Cs3NaRe6(CN)6Se8 (Pmn21); r²SCAN; average electron effective mass 4.50 m₀
RbCsH2Cl4 (I422); r2SCAN+rVV10; average electron effective mass 0.45 m₀
ordered GeTe0.5Se0.5 (R-3m); r²SCAN; average electron effective mass 0.14 m₀
Rb2GeCl4F2 (C2/m); r2SCAN+rVV10; average electron effective mass 0.75 m₀
C15H10Cl2N4O2 (P-1); r2SCAN+rVV10; average electron effective mass 5.90 m₀
AgZr2TeO8 (C2/m); r²SCAN; average electron effective mass 2.90 m₀
ZrCu2Se2S (C2/m); r²SCAN; average electron effective mass 0.69 m₀
Fe2AgCsBr8 (P-3); r2SCAN+U+rVV10; average electron effective mass 18.00 m₀
LuSeO3Cl (Pnma); r²SCAN; average electron effective mass 3.90 m₀
CuLuCaSe3 (Cmcm); r²SCAN; average electron effective mass 0.64 m₀
C23H15BrO (P21); r2SCAN+rVV10; average electron effective mass 8.90 m₀
NbRuSr4O8 (Cmmm); r²SCAN; average electron effective mass 6.30 m₀